tantalum nitride (P-6m2), unsupported Ø 1.56 nm nanowire with [2-1-10] axial orientation, made, 52 atoms per repeat, as Ta26N26 by PBEsol on rescaled r2SCAN geometries (remark: not checked against measurements) -> per-atom excess energy E_exc vs. bulk (0 K) 0.601 eV per atom, excess energy per unit nominal surface area at 0 K 3.52 J m-2
tantalum disilicide (P6₂22), unsupported Ø 0.97 nm nanowire with [10-10] axial orientation, made, 42 atoms per repeat, as Ta14Si28 by RPBE on rescaled r2SCAN geometries (remark: not checked against measurements; partly reconstructed from the ideal cut) -> per-atom excess energy E_exc vs. bulk (0 K) 0.713 eV per atom, excess energy per unit nominal surface area at 0 K 1.87 J m-2